Calculations on MoSi2 (space group I4/mmm) (C11b structure, in tension along [100], other stresses relaxed) with r²SCAN yield a true tensile stress (at 1% tensile strain) of 3.76 GPa, a true tensile stress (at 2.5% tensile strain) of 9.09 GPa, a true tensile stress (at 5% tensile strain) of 17.2 GPa, a true tensile stress (at 7.5% tensile strain) of 24.2 GPa, a true tensile stress (at 10% tensile strain) of 30.3 GPa and a true tensile stress (at 12.5% tensile strain) of 35.3 GPa.

Calculations on substitutional magnesium on the zinc site adjacent to a zinc antisite on the gallium site in InGaZnO4 (space group P2/m, monoclinic) (Ga and Zn ordered in rows, charge 0, spin 1/2, about C1 symmetry, nucleus: Mg with 5 O at 1.96 to 2.10 Å, part of the defect, 2.04 Å from the atom with the most spin) with HSE06 (remark: the isotropic part lacks core polarization) yield an isotropic ²⁵Mg hyperfine coupling a of 2.79 MHz and an axial ²⁵Mg hyperfine coupling b (A∥ = a + 2b) of -0.25 MHz.

With r2SCAN on r2SCAN+rVV10 geometries, we obtain for a (0001) slab in vacuum with 3 cation layers cleaved from bulk wurtzite AlN (space group P6_3mc) (2×2 cell, with 1 × (N³⁻ added on the positive face and N³⁻ taken off on the negative face) per 33 Å² cell) (remark: not checked against measurements; unsure, as the film's gap is nearly or fully closed in r2SCAN+rVV10; rough, as the bare film leaves this phase) an energy change from the bare film (per pair of charges put on the faces, negative if favorable) of 6.308 eV.

Calculations on the surface reaction SiBrI3(a) → SiBrI2(a) + I(a) on the Si termination of TiSi(210) (unit cell axes b < c < a) with rev-vdW-DF2 (remark: this method missed its lab check; an adsorbate has partly split; it probably has a faster way to split; further bonds break past the saddle) yield an activation barrier from the adsorbed reactant of 0.14 eV.

Calculations on the reaction RuO(cod)* → RuO* + cod* on Ru(0001) (cod: 1,5-cyclooctadiene) with harmonic transition-state theory on RPBE//rev-vdW-DF2 (remark: the saddle has no imaginary mode on a rigid slab; DFT didn't follow the whole path) yield a log10 of the forward rate constant in s⁻¹ (200 °C) of -7.5, a log10 of the forward rate constant in s⁻¹ (300 °C) of -4.1, a log10 of the forward rate constant in s⁻¹ (400 °C) of -1.8 and a log10 of the backward rate constant in s⁻¹ (300 °C, per site at unit coverages) of 0.9.

Calculations on CH3C(CH2)NH2* dissociation to CH3C(CH)NH2* + H* at the (111) surface of rhodium with harmonic transition-state theory on RPBE//rev-vdW-DF2 yield a log10 of the forward rate constant in s⁻¹ (200 °C) of 9.2, a log10 of the forward rate constant in s⁻¹ (300 °C) of 9.9, a log10 of the forward rate constant in s⁻¹ (400 °C) of 10.3, a log10 of the backward rate constant in s⁻¹ (300 °C, per site at unit coverages) of 7.7 and a log10 of the reaction probability per collision from the gas (300 °C) of -4.0.

With PBE0-D3(BJ)/SMD//B3LYP-D4 with no outer waters, we obtain for the formation of [Hf(C4H4O6)(H2O)6]²⁺ from [Hf(OH)2(H2O)6]²⁺ and C4H6O6 with release of 2 H2O in aqueous solution (ligand, in any protonation state: L-tartrate) (remark: not checked against measurements, and ωB97M-V/SMD's mean absolute error on binding constants is 8.1 log units) a log10 of the equilibrium constant at 25 °C of 8.1.

With RPBE//r2SCAN+rVV10, we obtain for the reaction O-Mo(NMe2)3* → O-MoH(NMe2)2* + MeN=CH2 (β-hydride elimination; following O-H* + Mo(NMe2)4 → O-Mo(NMe2)3* + HNMe2; the grafted Mo is bonded to one O of the surface) on α-cristobalite SiO2(101) with 4.9 single Si-OH groups per nm² (1.63 nm² simulation cell) (remark: not checked against measurements; a structure isn't fully relaxed) a reaction energy (to the separated products) of 1.33 eV and a desorption energy of the gaseous product of 0.53 eV.